First-principles data

C18H22Cl4N10O3Re2 [C2/m]
functional: r2SCAN+rVV10
per-atom electron population of the occupied N(2p) states: 3.2
barycentre of the filled part of the N 2p band referenced to the valence band edge E$_v$: -5.76 eV
per-atom electron population of the occupied H(1s) states: 0.7
barycentre of the filled part of the H 1s band referenced to the valence band edge E$_v$: -7.03 eV
per-atom electron population of the occupied Cl(3p) states: 5.5
barycentre of the filled part of the Cl 3p band referenced to the valence band edge E$_v$: -2.70 eV

CoIn2Se4 [I-4]
functional: r2SCAN+rVV10
Curie–Weiss temperature: -75 K

ReK$_2$I$_2$Cl$_4$ [I4/mmm]
functional: r2SCAN+rVV10
Re–Cl nearest-neighbor distance: 2.36 Å
Re–I nearest-neighbor distance: 2.73 Å
K–I nearest-neighbor distance: 3.61 Å

Zr3AgO [Cmcm]
functional: r2SCAN meta-GGA
CIELAB lightness: 81
a*: -1
b* value: 4
C* (CIELAB color): 4

RbTlO [C2/m]
functional: r2SCAN+rVV10
per-atom electron population of the occupied O(2p) states: 5.0
barycentre of the filled part of the O 2p band referenced to the valence band edge E$_v$: -1.87 eV

La$_2$LiNaS$_4$ [Imma]
functional: r2SCAN + spin-orbit coupling
valence-band spin-orbit splitting Δ$_{SO}$: 0.10 eV
valence-band spin splitting: 0.00 meV
spin-splitting coefficient α$_{VB}$: 0.00 eV Å
conduction band spin-splitting energy: 0.00 meV
conduction-band spin-splitting constant α: 0.00 eV Å

SnNpCsSe$_3$ [P2$_1$/m]
functional: r2SCAN+rVV10
energy above hull (E$_{hull}$): 20 meV atom⁻¹
cohesion energy: 4.22 eV atom⁻¹
density: 5.65 g/cm^3
formation energy with SOC: -1.304 eV atom⁻¹

SnAl$_3$Ag$_{12}$ [P4/mmm]
functional: r2SCAN meta-GGA
theoretical E$_g$ (with SOC): 0.00 eV

Sn$_3$AlBa [Cmcm]
functional: r2SCAN meta-GGA
ε″ (interband, 0.5 eV): 61
ε″ (interband, 0.75 eV): 22
ε″ (interband, 1 eV): 16
ε″ (interband, 1.25 eV): 17
ε″ (interband, 1.5 eV): 18
ε″ (interband, 2 eV): 22

SrIrPdAl5 [Imm2]
functional: r2SCAN meta-GGA
average QTAIM charge of Sr: 1.37 e
average QTAIM charge of Ir: -4.59 e
average QTAIM charge of Pd: -3.50 e
average QTAIM charge of Al: 1.34 e

AgUBr6 [P-31m]
functional: r2SCAN+rVV10
U–Br nearest-neighbor distance: 2.70 Å
Ag–Br nearest-neighbor distance: 2.84 Å

YbPtIn [P-62m]
functional: r2SCAN meta-GGA
unscreened Drude plasma frequency ħω_p: 2.89 eV
smallest eigenvalue of the unscreened plasma frequency tensor: 2.57 eV
first (lowest) plasmon energy: 7.80 eV
−ε′/ε″ (633 nm): 0.51
absorptance averaged over the solar spectrum in the opaque limit: 38 %
visible light transmittance of a 10 nm film: 35 %